| Formula | experiment | Method | Calculated bandgap [eV] |
|---|---|---|---|
| ThSi2-type Si2Y | Si2Y (phase not stated): band gap = 0 eV (metallic, no gap) | r2SCAN+SOC | 0.00 |